Computed values

trigonal Ge3I4Br2 (P-3m1)
functional: r2SCAN+D4
share of the equilibrium shape on its main form of face: 39 %
flatness of the equilibrium shape: 1.62
elongation of the equilibrium shape: 1
sphericity of the equilibrium shape: 0.89
formation energy of a 5 nm particle: -0.345 eV per atom

rhombohedral RbSc2Hf4TiN8 (R-3m)
functional: r2SCAN meta-GGA
share of the equilibrium shape on its main form of face: 74 %
elongation of the equilibrium shape: 1
sphericity of the equilibrium shape: 0.56

orthorhombic Sr17Ti14O45 (Amm2)
functional: r2SCAN+U
share of the equilibrium shape on its main form of face: 61 %

rhombohedral Cs3Bi2Ta3O12 (R-3m)
functional: r2SCAN meta-GGA
share of the equilibrium shape on its main form of face: 86 %
elongation of the equilibrium shape: 1

triclinic AlF3 (P-1)
functional: r2SCAN meta-GGA
remark: with most of the surface rearranged
share of the equilibrium shape on its main form of face: 57 %

Hg13Se2 (C2/m)
functional: r2SCAN meta-GGA
share of the equilibrium shape on its main form of face: 91 %

triclinic AgPt5F28 (P-1)
functional: r2SCAN meta-GGA
share of the equilibrium shape on its main form of face: 35 %
elongation of the equilibrium shape: 1.45

rhombohedral KSc4Zr6C9F2 (R-3m)
functional: r2SCAN+rVV10
share of the equilibrium shape on its main form of face: 73 %
sphericity of the equilibrium shape: 0.53
formation energy of a 5 nm particle: -1.132 eV per atom

monoclinic La6As2Te3Se (C2/m)
functional: r2SCAN+rVV10
remark: 99% if the elements aren't told apart
share of the equilibrium shape on its main form of face: 65 %

NaCa2Ta3O10 (P21)
functional: r2SCAN meta-GGA
remark: with most of the surface rearranged
share of the equilibrium shape on its main form of face: 51 %
elongation of the equilibrium shape: 1

trigonal Fe7Ni2 (P-3m1)
functional: r2SCAN meta-GGA
remark: 47% if the elements aren't told apart
share of the equilibrium shape on its main form of face: 24 %

monoclinic TlCoFe2Te3 (P21/m)
functional: r2SCAN meta-GGA
remark: 57% if the elements aren't told apart
share of the equilibrium shape on its main form of face: 21 %